Calculated properties

We ran HSE06 hybrid DFT on K2CuAuCl2Br4 (space group I4/mmm, no. 139) and found that its average volume per atom is 30.8 Å3/atom.

When Lu substituting for Sc (next to 5 As and 1 Te) in Sc4As3Te (space group Cmmm) (1 in 16) is calculated with SCAN+rVV10, the DOS near EF (about ±0.4 eV) is 0.285 states/eV per atom.

We ran DFT (PBEsol) on LiMg2InSe4 (space group Ama2, no. 40) and found that its absorption edge at α = 10 μm⁻¹ is 2.638 eV, its reflectivity R(λ = 589 nm) is 21.82 %, its index of refraction at 589 nm is 2.742, its k at 589 nm is 0.159, its index of refraction at 193 nm is 2.061 and its k at 193 nm is 1.760.

When a (110)-oriented surface of MnPt4Ni5 (space group P4/m, no. 83) (8.4 Å film) is calculated with HSE06 hybrid DFT, the calculated E_gap is 0.00 eV.

When Ba3SrPBr5 (space group Imm2, no. 44) is calculated with r2SCAN meta-GGA, the ΔEf is -2.32 eV per atom.

We ran WC on a (10-10)-oriented surface of Pb2CdSe2Te (space group P-3m1, no. 164) (11.1 Å film) and found that its VBM depth below vacuum is 4.88 eV.

When a zinc atom occupying an aluminum lattice site (Zn_Al) (site 4 of 4) in Mo3Al8 (space group C2/m, no. 12) (1 in 24) is calculated with DFT (PBEsol), the DOS near EF (about ±0.4 eV) is 0.305 states/eV per atom.

When a neutral hafnium interstitial (Hf_i) in Mg3Hf3Zr (space group P63/m, no. 176) (28-atom cell) is calculated with r2SCAN meta-GGA, the DOS near EF (about ±0.4 eV) is 0.713 states/eV per atom.